Computed values

- tungsten (Im-3m), isolated 0.45 nm thick (110) slab, 2 atomic layers, 300 K, current along [1-1-1]: r²SCAN (remark: not checked against measurements) ballistic conductance per width (Fermi level shifted by -0.2 eV) 8.42 G₀/nm, ballistic conductance per width (Fermi level shifted by -0.1 eV) 8.20 G₀/nm, ballistic conductance per width (Fermi level shifted by +0.1 eV) 8.26 G₀/nm, ballistic conductance per width (Fermi level shifted by +0.2 eV) 8.22 G₀/nm